- triclinic Cs₂Rb₂Ag₃AuS₂Se₂ (space group P1): HSE06 ΔH_f -0.79 eV/atom
- LaYBiSc3O9 (space group Cm): r²SCAN ΔH_f -3.31 eV/atom
- rhombohedral W₇Ni₆ (space group R-3m): vdW-DF-cx (remark: doubtful: it includes the strain energy of another functional's geometry) ΔH_f -0.03 eV/atom
- monoclinic In₃Al₂P₃Sb₂ (space group Cm): r2SCAN+rVV10+SOC (remark: doubtful: it includes the strain energy of another functional's geometry) ΔH_f -0.34 eV/atom
- monoclinic Cs₃KAg₂As₂ (space group Pm): HSE06 ΔH_f -0.41 eV/atom
- tetragonal WPd₈ (space group I4/mmm): SG4 (remark: doubtful: it includes the strain energy of another functional's geometry) ΔH_f -0.13 eV/atom
- trigonal Ag₄CuIn₃ (space group P3m1): SevenNet-0 (machine-learned potential) ΔH_f 0.07 eV/atom
- YScTi2V2Ir4 (space group C222): MACE-MPA-0 (machine-learned potential) (remark: doubtful: it relaxed to a cell whose proportions differ from the given one's by over 8%) ΔH_f -0.64 eV/atom
- Ag2ZnSnS4 (space group I-42m): PBEsol ΔH_f -0.38 eV/atom
- hexagonal PtAuAg₂ (space group P-6m2): PBEsol ΔH_f -0.04 eV/atom
- tetragonal tin monosulfide (space group I4/m): PET-OMAD-S (machine-learned potential) ΔH_f -0.39 eV/atom [measured: SnS (Pnma): formation enthalpy = -24 kcal/mol, or -0.52 eV/atom (298 K)]
- rhombohedral Sn₂Si₄CGe₅ (space group R3): MACE-MPA-0 (machine-learned potential) ΔH_f 0.21 eV/atom
- V7Pt (space group I4/mmm): r2SCAN+SOC (remark: doubtful: it includes the strain energy of another functional's geometry) ΔH_f -0.28 eV/atom
- Ir8Pt (space group I4/mmm): HSE06 (remark: doubtful: it includes the strain energy of another functional's geometry) ΔH_f 0.03 eV/atom
- monoclinic SrCa₃Y₂O₆ (space group Cm): MACE-MPA-0 (machine-learned potential) ΔH_f -2.97 eV/atom
- tetragonal CaZr₄Zn₅ (space group P4/mmm): MS-B86bl (remark: doubtful: it includes the strain energy of another functional's geometry) ΔH_f -0.26 eV/atom
- Ba5Nb4O15 (space group P-3m1): r²SCAN ΔH_f -3.27 eV/atom
- orthorhombic Ga₂Al₃P₄As (space group Imm2): r²SCAN ΔH_f -0.63 eV/atom
- chalcopyrite ZnGeSb₂: PBEsol ΔH_f 0.03 eV/atom
- K3RbCl8F4 (space group I4/mmm): rSCAN (remark: doubtful: it includes the strain energy of another functional's geometry) ΔH_f -1.52 eV/atom
- Ni3GaTe2 (space group P63/mmc): r2SCAN+D3(BJ) ΔH_f -0.31 eV/atom
- tetragonal Li₂La₄AgAuO₄Se₄ (space group I-42m): MACE-MPA-0 (machine-learned potential) ΔH_f -2.29 eV/atom
- SnHgSe2 (space group R3m): LDA (remark: doubtful: it includes the strain energy of another functional's geometry) ΔH_f -0.16 eV/atom
- tetragonal Zr₅AlPb₂ (space group I4/mcm): BEEF-vdW (remark: doubtful: it includes the strain energy of another functional's geometry) ΔH_f -0.30 eV/atom
- rhombohedral ScGa₃Al₃N₇ (space group R3m): r²SCAN ΔH_f -0.96 eV/atom
- hexagonal Zr₆MnBi₂ (space group P-62m): r²SCAN (remark: doubtful) ΔH_f -0.35 eV/atom
- monoclinic Ca₂GdYLi₄Pb₄ (space group C2/m): HSE06 ΔH_f -0.59 eV/atom
- orthorhombic La₂Cu₂O₅ (space group Pbam): r2SCAN+D3(BJ) ΔH_f -2.41 eV/atom
- monoclinic Po₆Bi₄As₂Se₃ (space group C2/m): rev-vdW-DF2 ΔH_f -0.15 eV/atom
- orthorhombic ZrTi₅Ge₃ (space group Amm2): SevenNet-l3i5 (machine-learned potential) ΔH_f -0.59 eV/atom
- tetragonal Na₂LiPSe₄ (space group I-4): OFR2 (remark: doubtful: it includes the strain energy of another functional's geometry) ΔH_f -0.79 eV/atom
- RhCoP (space group P4/nmm): PBEsol ΔH_f -0.73 eV/atom